| Compound | Case | Method | Remark | Gibbs free energy rise ΔG (25 °C, between the two barrier-defining points of ωB97M-V) [kJ mol⁻¹] |
|---|---|---|---|---|
| rupture of the silicon–carbon bond of the low-k organosilicate model compound SiF$_{3}$-CH$_{3}$ by HF in an aqueous medium | microsolvated by 6 extra waters, 1 mol/L etchant, associative route | B3LYP-D4/C-PCM | this method missed its lab check | 164.8 |